Calculated properties

In<sub>4</sub>NAs<sub>2</sub>Sb [Pmm2, No. 25] by r²SCAN -> a 4.204 angstrom, lattice parameter b 4.226 angstrom, lattice parameter c 11.76 angstrom, calculated density 5.922 g/cm3, average distance from each atom to its closest neighbor 2.523 angstrom
TaWCr<sub>2</sub>P<sub>4</sub> [Amm2, No. 38] by r²SCAN -> distance from P to its farthest first-shell neighbor 2.485 angstrom
ordered In<sub>0.5</sub>Ga<sub>0.5</sub>S [P3m1, No. 156] by LDA -> formation energy per atom -0.69 eV per atom
Pb<sub>2</sub>TiZrO<sub>6</sub> [P4/mmm, No. 123] by r²SCAN (remark: doubtful) -> electron effective mass m* 0.82 mₑ